At the r2SCAN level, orthorhombic Na3AlP2 (sodium aluminum phosphide) in Ibam, orthorhombic (T = 300 K) shows an intragrain lattice thermal conductivity along a for a grain size of 100 nm of 1.1 W/(m K), a phonon thermal conductivity in the b direction inside one 100 nm grain of 1.1 W/(m K) and a lattice thermal conductivity κL of an individual 100 nm crystallite along the c axis of 1.8 W/(m K).

At the r2SCAN level, monoclinic Ba2YBiO6 (barium yttrium bismuth oxide) in C2/m, monoclinic (T = 300 K) shows an intragrain lattice thermal conductivity along a for a grain size of 100 nm of 1.4 W/(m K), a phonon thermal conductivity in the b direction inside one 100 nm grain of 1.6 W/(m K) and a lattice thermal conductivity κL of an individual 100 nm crystallite along the c axis of 1.6 W/(m K).

At the r2SCAN level, tetragonal F1 Ga1 O1 in P41212, tetragonal (T = 300 K) shows an intragrain lattice thermal conductivity along a for a grain size of 100 nm of 4.0 W/(m K), a phonon thermal conductivity in the b direction inside one 100 nm grain of 4.0 W/(m K) and a lattice thermal conductivity κL of an individual 100 nm crystallite along the c axis of 12 W/(m K).

According to r2SCAN, V7S8 in P-1 (at 300 K) has an intragrain lattice thermal conductivity along a for a grain size of 100 nm of 4.7 W/(m K), a phonon thermal conductivity in the b direction inside one 100 nm grain of 4.6 W/(m K) and a lattice thermal conductivity κL of an individual 100 nm crystallite along the c axis of 6.0 W/(m K).

According to r2SCAN, cation-ordered orthorhombic ZnTiN2 (T = 300 K) has an intragrain lattice thermal conductivity along a for a grain size of 100 nm of 9.1 W/(m K), a phonon thermal conductivity in the b direction inside one 100 nm grain of 8.9 W/(m K) and a lattice thermal conductivity κL of an individual 100 nm crystallite along the c axis of 10 W/(m K).

At the r2SCAN level, hexagonal Gd3MgAlS7 (gadolinium magnesium aluminum sulfide) in P63, hexagonal (T = 600 K) shows an intragrain lattice thermal conductivity along a for a grain size of 100 nm of 0.73 W/(m K), a phonon thermal conductivity in the b direction inside one 100 nm grain of 0.73 W/(m K) and a lattice thermal conductivity κL of an individual 100 nm crystallite along the c axis of 1.2 W/(m K).

At the r2SCAN+U level, perovskite Mn2CrSbO6 (T = 300 K) shows an intragrain lattice thermal conductivity along a for a grain size of 100 nm of 3.1 W/(m K), a phonon thermal conductivity in the b direction inside one 100 nm grain of 3.0 W/(m K) and a lattice thermal conductivity κL of an individual 100 nm crystallite along the c axis of 3.0 W/(m K).

According to r2SCAN, rhombohedral Ba4Ta2WO12 (barium tantalum tungsten oxide) in R3m, rhombohedral (T = 600 K) has an intragrain lattice thermal conductivity along a for a grain size of 100 nm of 2.0 W/(m K), a phonon thermal conductivity in the b direction inside one 100 nm grain of 2.0 W/(m K) and a lattice thermal conductivity κL of an individual 100 nm crystallite along the c axis of 1.1 W/(m K).

At the r2SCAN level, orthorhombic SrMgGe (strontium magnesium germanide) in Pnma, orthorhombic (T = 600 K) shows an intragrain lattice thermal conductivity along a for a grain size of 100 nm of 1.3 W/(m K), a phonon thermal conductivity in the b direction inside one 100 nm grain of 1.6 W/(m K) and a lattice thermal conductivity κL of an individual 100 nm crystallite along the c axis of 1.2 W/(m K).

At the r2SCAN level, wurtzite CdO (T = 300 K) shows an intragrain lattice thermal conductivity along a for a grain size of 100 nm of 8.2 W/(m K), a phonon thermal conductivity in the b direction inside one 100 nm grain of 8.2 W/(m K) and a lattice thermal conductivity κL of an individual 100 nm crystallite along the c axis of 13 W/(m K).

At the r2SCAN+rVV10 level, monoclinic Sr4PbI4 (strontium lead iodide) in C2/m, monoclinic (T = 300 K) shows an intragrain lattice thermal conductivity along a for a grain size of 100 nm of 0.46 W/(m K), a phonon thermal conductivity in the b direction inside one 100 nm grain of 0.98 W/(m K) and a lattice thermal conductivity κL of an individual 100 nm crystallite along the c axis of 0.61 W/(m K).

At the r2SCAN level, HfNF in P21/c (at 600 K) shows an intragrain lattice thermal conductivity along a for a grain size of 100 nm of 1.5 W/(m K), a phonon thermal conductivity in the b direction inside one 100 nm grain of 3.7 W/(m K) and a lattice thermal conductivity κL of an individual 100 nm crystallite along the c axis of 4.6 W/(m K).